{"compound": "Ga8SnGeSb4Te2", "space_group": "P-42m", "system": "neutral V_{Ga}, Ga-rich limit", "method": "r2SCAN+rVV10", "defect formation energy [eV]": 1.67}
{"compound": "VCd3Zn4Sn8Sb16", "space_group": "P1", "method": "r2SCAN+rVV10", "remark": "the magnetic order is undecided", "net spin moment [μB per atom]": 0.09}
{"compound": "TiTa3C4", "space_group": "Pm-3m", "system": "Os at infinite dilution", "method": "r²SCAN", "enthalpy of dissolution per Os atom [eV]": 2.53, "solution enthalpy ΔH_sol of Os at the solid solubility limit [eV]": 2.53, "volume change per Os solute atom [Å3]": 0.0}
{"compound": "Ca2AlNbO6", "space_group": "Fm-3m", "method": "HSE", "calculated minimum direct band gap [eV]": 4.53}
{"compound": "Y16Zr15TiO56", "space_group": "R-3m", "method": "r²SCAN", "V/N [Å³ per atom]": 13.0}
{"compound": "V18Ga6C12O", "space_group": "P-62m", "system": "non-spin-polarized", "method": "r²SCAN", "mass density [g/cc]": 6.23, "E_coh [eV atom⁻¹]": 5.85, "total DOS at the Fermi energy [per eV per atom]": 0.568}
{"compound": "CaV4O9", "space_group": "P4/n", "method": "r2SCAN+U", "remark": "the magnetic order is undecided", "net spin moment [μB per atom]": 0.00}
{"compound": "Li4CaMg8", "space_group": "I4/mmm", "method": "r2SCAN+rVV10", "Wulff shape elongation": 1, "equilibrium morphology flatness": 1.05, "surface area fraction of the dominant form on the equilibrium crystal shape [%]": 27, "surface energy weighted by Wulff facet area fractions [J/m^2]": 0.762, "E_f of a 5 nm nanoparticle [eV atom⁻¹]": 0.091, "degree of sphericity of the equilibrium crystal habit": 0.98}
{"compound": "Cu2HgGeSe3S", "space_group": "Cm", "method": "r2SCAN+rVV10", "mass density [g/cc]": 6.31, "energy relative to competing phases [meV atom⁻¹]": 11, "E_coh [eV atom⁻¹]": 3.34, "total DOS at the Fermi energy [per eV per atom]": 0.00}
{"compound": "CdZnSn2As4", "space_group": "I-4", "method": "r²SCAN", "formation energy per atom [eV atom⁻¹]": -0.22}
{"compound": "Hf5CN4", "space_group": "R-3m", "system": "dilute Ge solute", "method": "r²SCAN", "enthalpy of dissolution per Ge atom [eV]": 2.56, "solution enthalpy ΔH_sol of Ge at the solid solubility limit [eV]": 3.19, "volume change per Ge solute atom [Å3]": 15.0}
{"compound": "SrAu2S2", "space_group": "I41/amd", "method": "r²SCAN", "V/N [Å³ per atom]": 24.4}
{"compound": "LuMoO4", "space_group": "P-1", "system": "no spin", "method": "r²SCAN", "V/N [Å³ per atom]": 12.5}
{"compound": "MnAl2Si", "space_group": "P6_3/mmc", "method": "r²SCAN", "site magnetic moment (max.) [Bohr magnetons]": 0.80, "magnetization [T]": 0.00, "unsigned degree of spin polarisation at EF [%]": 0.00, "magnetic energy difference ΔE = E_other − EFM (lowest-energy other order) [meV per magnetic atom]": -12}
{"compound": "La3Au4", "space_group": "R-3", "system": "(02-21) surface", "method": "r²SCAN", "surface energy [J/m^2]": 0.96}
{"compound": "BaSnTeO6", "space_group": "P312", "method": "r²SCAN", "formation energy of the most stable exchange antisite pair [eV]": 1.19}